Simulation summary

* single Zn adatom at a close-packed step of fcc Co(100): transition-state theory on RPBE (remark: the same calculation in r2SCAN+rVV10 missed its lab check on barriers) step-edge diffusion hop rate per path along the lower side of the step at 25 °C 3.8e+08 s⁻¹, step-edge diffusion hop rate per path along the lower side of the step at 100 °C 2.3e+09 s⁻¹, step-edge diffusion hop rate per path along the lower side of the step at 250 °C 1.8e+10 s⁻¹, step-edge diffusion hop rate per path along the lower side of the step at 400 °C 5.6e+10 s⁻¹
* Si (Fd3̄m, cubic), interstitial germanium atom at a pure-edge Lomer dislocation, Burgers vector 1/2⟨110⟩, line along ⟨110⟩, glide plane (001), core structure: 5/7 ring, one defect per 15.4 Å of line: r2SCAN (remark: this method missed its lab check; the crystal between the cell's cores is strongly sheared) defect–dislocation interaction energy at EF = Eg/2 above the VBM, attraction counted as positive, charge 0 at the core and +2 in bulk 2.42 eV, dislocation binding energy of the defect with charge 0, positive if attractive 2.48 eV, dislocation binding energy of the defect with charge -1, positive if attractive 2.88 eV
* clean CoO(100), reaction CoCl2(PMe3)2* + 2 H* (on O) → Co vacancy holding 2 H + CoCl2(PMe3)2(g) at a top Co atom (originally bonded to 5 O), surface unit cell of 1.42 nm²: HSE06-D3(BJ)//r²SCAN+rVV10 (remark: not checked against measurements; a structure isn't fully relaxed; another spin state is close in energy) energy cost of releasing the etch product from the surface into the gas phase 2.48 eV
* 2H-MoSe2 (P63/mmc), Ag on Mo's site: r²SCAN+rVV10 with HSE06 band edges (remark: less sure for a partly filled d or f shell) (0/1-) defect level above the top of the valence band 0.69 eV, (0/1-) defect level below the bottom of the conduction band 0.70 eV
* monoclinic ZrO₂, Au_Zr center, μ_tot(q = 0) = 1 μB, μ_tot(q = -1) = 0 μB: DD-r²SCAN + one-dimensional multiphonon theory with HSE06 coupling (remark: one charge is never the lowest (negative U); the host also self-traps holes; from an extrapolated curve; other routes probably dominate; such values missed their lab check badly, and real capture can be far faster) σp(T = 300 K) for direct multiphonon capture of a hole at a defect of charge -1 5.9e-15 cm²
* amorphous In-Zn oxide (In:Zn = 1:2), Zn atom (bonded to 4 O; 3.98 Å from the defect) at an O vacancy (charge +2; the missing O was bonded to 2 In and 2 Zn; nearest metals In at 2.4 Å, Zn at 2.5 Å, Zn at 2.7 Å, In at 2.8 Å and Zn at 2.9 Å): r2SCAN (remark: not checked against measurements; a learned potential made the glass; includes a lasting rearrangement of the glass; without the cell's charged background, about 0.2 eV higher per unit of positive charge; with the core hole its sign may differ) initial-state Zn 1s core-level binding energy shift relative to the Zn average in the defect-free film 0.40 eV, initial-state Zn 1s core-level shift (CLS) from the same atom's binding energy in the pristine structure 0.30 eV
* H₂* splitting into 2 H* on Ru(0001) precovered with 2.5 MeCp per nm², 1.59 nm² surface supercell: r²SCAN+rVV10//rev-vdW-DF2 (remark: not checked against measurements; an adsorbed state may be short-lived) energy change of the surface reaction, each species adsorbed on its own -0.87 eV
* hydroxylated monoclinic HfO₂(001) surface (7.6 bridging OH/nm²), Cl atom (in Cl4Ta; bonded to Ta, and to Hf of the surface) of the adsorbed product of the step O-H* + TaCl5 → O-TaCl4* + HCl, θ = 0.95 nm⁻²: r²SCAN ΔSCF on r²SCAN+rVV10 geometries (remark: not checked against measurements; the product may have lower forms) ΔBE Cl 2p3/2 vs. gaseous TaCl₅ reference averaged over 5 Cl atoms bonded to Ta -2.08 eV, initial-state Cl 2p3/2 core-level shift vs. Cl bonded to Ta in gas-phase TaCl₅, averaged over 5 such atoms -1.04 eV, final-state relaxation contribution to the Cl 2p3/2 core-level binding-energy shift vs. gaseous TaCl₅ (Cl bonded to Ta, mean over 5 such atoms) -1.04 eV